DFT results

| Compound | Space group | System | Method | Remark | Work function φ [eV] |
|---|---|---|---|---|---|
| Ca-Pd-Sn compound CaPd2Sn | - | thin film exposing the (001) face, thickness t ≈ 11 Å (ordered-cell indices), Mg substitution at the outermost Ca sites | r²SCAN | - | 4.0 |
| lanthanum tantalum silicide LaTaSi3 | - | thin film exposing the (11-20) face, thickness t ≈ 9 Å (ordered-cell indices), Sn substitution at the outermost Si sites | HISS | - | 4.3 |
| LaIrAl2 | R3m | (11-20) surface, 10.9 Å film | r²SCAN | - | 3.8 |
| W-Pd-Cu compound WPd3Cu2 | #123 | (110) slab, 3.9 Å slab | HSE | - | 4.7 |
| Fe-Pt compound FePt3 | #139 | (100) slab, 5.8 Å slab | LDA | - | 5.4 |
| cesium uranium gold selenide CsUAuSe3 | #63 | (110) slab, 12.0 Å slab | GGA-PBEsol | - | 3.9 |
| NbMoSe3Te | #31 | two-dimensional crystal, 1-layer slab | r²SCAN+rVV10 | doubtful | 5.6 |
| Fe-Co-Ni compound FeCo4Ni | #156 | (11-20) slab, 6.1 Å slab | HSE | doubtful: the run may have ended in a false, metastable or unconverged electronic or spin state | 4.2 |